{"compound": "V₆RuSi", "space_group": "Pm3̄, cubic", "method": "r²SCAN", "volume per atom [Å3/atom]": 13.1}
{"compound": "Gd2Pt3AuGe4", "space_group": "P-4m2", "method": "r²SCAN", "net magnetization [μB per atom]": 0.00}
{"compound": "LuMgAl", "space_group": "P6̄2m, hexagonal", "system": "spin-paired calculation", "method": "r²SCAN", "shear modulus [GPa]": 50, "Young's modulus E [GPa]": 119}
{"compound": "CuFe2O4", "space_group": "Cm", "method": "r²SCAN", "net magnetization [μB per atom]": 0.14, "experimental value": "CuFe2O4 (spinel, Fd-3m): saturation moment per atom 0.186 μB (from saturation magnetisation)"}